First-principles data

| Compound | Space group | Case | Functional | Remark | Result |
|---|---|---|---|---|---|
| NiSi | - | slab cut parallel to the (001) plane, about 11 Å thick, with Pt for the outermost Ni | LDA | - | workfunction 4.83 eV |
| Rb2KAsCl3F3 | Fmm2 | - | SCAN | doubtful: it includes the strain energy of another functional's geometry | mixing energy relative to Rb$_2$KAsF$_6$ and Rb$_2$KAsCl$_6$ in the Fm-3m structure 5.705 meV atom⁻¹ |